First-principles data

MACE-MPA-0 (machine-learned potential) gives HfTiB4 [No. 191] (ε_[0001] = +1.2%, uniaxial) a mean atomic volume of 9.4 A^3/atom.

vdW-DF-C09 predicts that Ca4AsI5 [No. 139] has a computed minimum direct energy gap of 2.024 eV.

PET-OMat-S (machine-learned potential) predicts that FeNi5 [No. 164] (at 6 GPa) has a mean atomic volume of 10.4 A^3/atom.

LDA gives LuNbSe6 [Pm] (at 4 GPa) a computed energy band gap of 0.00 eV.